Computed values

| formula | symmetry | system | method | mean electron effective mass [electron masses] |
|---|---|---|---|---|
| B₂S₂O₉ | C2, No. 5 | +1% biaxial strain in the (001) plane | r²SCAN+D3(BJ) | 0.64 |